DFT results

restructured a-SiO₂ with OH groups after adsorption of 0.7 HCl molecules per nm², 1.45 nm² surface cell
functional: r²SCAN+rVV10
remark: from a provisional projection; one patch of a glass that a learned potential made
mean H-Cl ICOHP (added H bonded to 1 Cl): -7.62 eV
mean H-Cl bond order ICOBI (added H bonded to 1 Cl): 0.82